Calculated properties

Q: What does DD-PBE0 on HSE06 geometries give for Ti on In's site next to Zn on In's site in bixbyite In2O3 (space group Ia-3) (charge +1, spin 1/2, on the In site with 6 O at a mean 2.19 Å and the In site with 6 O at a mean 2.19 Å, about C1 symmetry, nucleus: In with 6 O at 2.12 to 2.29 Å, 4.79 Å from the atom with the most spin) (remark: a lower, rearranged state exists)?
A: The C_Q(¹¹⁵In) is -117 MHz and the spin-up minus spin-down electron count in the atom's Voronoi cell is 0.000 electrons.